DFT results

According to r2SCAN+rVV10, the 8-formula-unit perovskite BaZrO3 cell containing 1 La and 1 Li in place of Ba atoms (most stable of the arrangements considered, mechanically free, symmetry Pm, pseudocubic a, b, c from shortest to longest) (remark: not checked against measurements; includes local shifts around the defects) has a mean polar displacement of Zr along a of 0.000 Å, a mean polar displacement of Zr along b of 0.016 Å and a mean polar displacement of Zr along c of 0.028 Å.
At the r2SCAN+rVV10 level, perovskite BaZrO3:Na,F (1 Na_Ba + 1 F_O per 8 f.u.) (lowest-energy configuration found, zero stress, Amm2, pseudocubic axes a ≤ b ≤ c) (remark: not checked against measurements; includes local shifts around the defects) shows a mean polar displacement of Zr along a of 0.005 Å, a mean polar displacement of Zr along b of 0.005 Å, a mean polar displacement of Zr along c of 0.000 Å and an ionic polarization from formal charges of 0.5 μC/cm².
According to LDA, perovskite BaZrO3:Ta,N (1 Ta_Zr + 1 N_O per 8 f.u.) (lowest-energy config. found, stress = 0, SG P4, pseudocubic a ≤ b ≤ c) (remark: not checked against measurements; includes local shifts around the defects) has a mean polar displacement of Zr along a of 0.000 Å, a mean polar displacement of Zr along b of 0.000 Å, a mean polar displacement of Zr along c of 0.012 Å and an ionic polarization from formal charges of 3.6 μC/cm².